DFT results

HSE06 on r2SCAN geometries run on GaAlAs₂ in the P-4m2 structure with 6.25% Se occupancy of the As sublattice (1.4×10²¹ cm⁻³), ordered alloy, periodic array of neutral dopants, at the undoped r2SCAN lattice, no spin-orbit coupling (remark: this method missed its lab check; the sampled k-points may miss some valleys) finished: rise of the absorption edge (undoped host with as many electrons in jellium) = 0.457 eV, optical effective mass (undoped host with as many electrons in jellium) = 0.354 m_e, unscreened plasma energy (undoped host with as many electrons in jellium) = 2.31 eV
LAK on r2SCAN geometries run on InSb (F-43m) with Si on 1.56% of the In sites (2.3×10²⁰ cm⁻³), periodic array of neutral dopants, at the undoped r2SCAN+rVV10 lattice, no spin-orbit coupling (remark: the same calculation in HSE06 missed its lab check; the sampled k-points may miss some valleys) finished: rise of the absorption edge (undoped host with as many electrons in jellium) = 0.806 eV, optical effective mass (undoped host with as many electrons in jellium) = 0.165 m_e, unscreened plasma energy (undoped host with as many electrons in jellium) = 1.37 eV
LAK on r2SCAN geometries run on InGaZnO4 (R3m) with Sb on 25% of the Zn sites (3.1×10²¹ cm⁻³), crystal with Ga and Zn in separate layers, periodic array of neutral dopants, at the undoped r2SCAN lattice, site symmetry 1, no spin-orbit coupling (remark: the same calculation in HSE06 missed its lab check; the host is distorted throughout the cell; another form is close in energy, and other methods may prefer it) finished: rise of the absorption edge (undoped host with as many electrons in rigid bands) = 1.960 eV, optical effective mass (undoped host with as many electrons in rigid bands) = 0.646 m_e, unscreened plasma energy (undoped host with as many electrons in rigid bands) = 2.56 eV
LAK on r2SCAN geometries run on MgZnO₂ (Pmc2₁) containing 6.6×10²⁰ cm⁻³ Mo dopants on Mg sites (Mo occupancy of 3.12% of the Mg sites), ordered alloy, periodic array of neutral dopants, at the undoped r2SCAN lattice, site symmetry 1, no spin-orbit coupling (remark: the same calculation in HSE06 missed its lab check; another form is close in energy, and other methods may prefer it) finished: rise of the absorption edge (undoped host with as many electrons in rigid bands) = 0.746 eV, optical effective mass (undoped host with as many electrons in rigid bands) = 0.441 m_e, unscreened plasma energy (undoped host with as many electrons in rigid bands) = 1.44 eV